According to DFT-r2SCAN, the tetragonal WPt2Ni(100) surface [I4/mmm] (5.7 Å film) has a density of states within about 0.2 eV of the Fermi level of 1.101 states/eV per atom.